Within OFR2, a neutral tin-on-thallium antisite in Tl2Sn2S3 (C2/c) (periodic cell with 28 atoms) is found to have a calculated widest gap near the Fermi level of 0.767 eV and a calculated gap between filled and empty levels of 0.000 eV.
The (100) surface of CaPt2AlSi (P4/nmm) (16.5 Å film) was studied in r2SCAN meta-GGA, where its surface energy equals 1.17 J/m2.
A cadmium-on-niobium substitution (site 2 of 2) in monoclinic NbTe2 (C2/m) (site fraction 1/9) was studied in r2SCAN+SOC (remark: doubtful: it includes the strain energy of another functional's geometry), where its substitution energy equals 1.95 eV.
Within PET-MAD-S 1.6 (machine-learned potential), a neutral zinc vacancy defect (site 2 of 2) in CuZn2GaSe4 (R3m) (supercell size: 32 atoms, reference: pure elements) is found to have a defect formation energy of 0.57 eV.
A neutral ruthenium vacancy defect (next to 8 Al, 1 Ni and 5 Ru) in Ru2NiCuAl2 (P4mm) (periodic cell with 24 atoms) was studied in r2SCAN meta-GGA, where its density of states within about 0.4 eV of the Fermi level equals 0.827 states/eV per atom.
Within r2SCAN meta-GGA, CmCd3O4 (Pm-3m) is found to have a highest zone-centre vibration of the computed cell of 277.8 cm⁻¹, a largest spin moment on one atom of 6.481 μB and an energy of mixing from CmO and CdO in the Fm-3m structure of -93.93 meV/atom.
Within r2SCAN meta-GGA, MgPtAs (F-43m) is found to have a lattice constant a of 6.060 Å.
Within r2SCAN meta-GGA, NiPS(100) (Pca21) (film 10.9 angstroms in thickness) is found to have a mean distance to the nearest neighbour of 2.176 Å, a distance between the film's outermost nuclei of 9.606 Å and a shortest distance between two atoms of 2.121 Å.
Within HSE12, a neutral Ti-on-Nb antisite in HfNbTi3C5 (R3m) (40-atom cell) is found to have a density of states within about 0.4 eV of the Fermi level of 0.128 states/eV per atom.
A chromium-on-iron substitution in FeCo2Ni (P4/mmm) (site fraction 1/8) was studied in DFT (PBEsol) (remark: doubtful), where its density of states within about 0.4 eV of the Fermi level equals 1.053 states/eV per atom, its spin polarisation near the Fermi level equals -32.98 %, its net spin moment of the cell equals 44.01 μB and its largest spin moment on one atom equals 2.588 μB.
MgAuCu2 (P4/mmm) was studied in r2SCAN meta-GGA, where its lattice constant a equals 3.860 Å and its lattice constant c equals 3.861 Å.
V substituting for Ge in Ti4Co7Ge6 (Im-3m) (1 in 12) was studied in optPBE-vdW (remark: doubtful: it includes the strain energy of another functional's geometry), where its substitution energy equals 0.93 eV.
A neutral selenium vacancy defect in In4Sb3Se (I-42m) (supercell size: 32 atoms, reference: pure elements) was studied in r2SCAN+D3(BJ) (remark: doubtful: it includes the strain energy of another functional's geometry), where its defect formation energy equals 1.15 eV.
Within HSE06 hybrid DFT, a neutral lead self-interstitial in NaAuPbTe2 (P-1) (periodic cell with 30 atoms) is found to have a calculated widest gap near the Fermi level of 0.738 eV and a calculated gap between filled and empty levels of 0.738 eV.
Within r2SCAN meta-GGA, a scandium-on-tungsten substitution in WMoS2Se2 (Pmn21) (site fraction 1/4) (remark: doubtful: it includes the strain energy of another functional's geometry) is found to have a substitution energy of -0.26 eV.
Within r2SCAN+rVV10, TiNi2 (P63/mmc) is found to have a volume of 12.1 Å³/atom.
Within DFT (PBEsol), Sc3SnS2 (C2/m) is found to have a volume of 19.1 Å³/atom.
A molybdenum-on-magnesium substitution in orthorhombic MgSiO3 perovskite (site fraction 1/8) was studied in HSE06 hybrid DFT, where its substitution energy equals 6.79 eV.
Within r2SCAN meta-GGA, LaLu7Si8O28 (P1) (remark: doubtful) is found to have a hole mass (harmonic mean over directions) of 4.371 m_e.
V2Ni3PtSi6 (Fmm2) was studied in PBEsol+DMFT, where its largest lasting moment of a d shell in the paramagnet equals 0.701 μB, its largest instantaneous moment of a d shell equals 2.020 μB and its mass enhancement of the quasiparticles equals 1.497.
Within HISS, TaNbPd4 (Cmmm) is found to have a volume of 15.6 Å³/atom.
Within DFT-LDA, Rb2TiBr2Cl4 (I4/mmm) (remark: doubtful) is found to have a mean electron mass of 1.54 m_e.
KTlCl2(11-20) (R3m) (film 6.5 angstroms in thickness) was studied in HSE06 hybrid DFT, where its electron affinity equals 1.58 eV.
A scandium-on-titanium substitution (site 1 of 2) in Ta3NbTi2C6 (P3m1) (site fraction 1/8) was studied in DFT (PBEsol), where its lattice constant a equals 3.118 Å, its lattice constant c equals 15.25 Å, its mean distance from the doped site to its 6 nearest neighbours equals 2.235 Å and its change in volume per atom equals 0.711 %.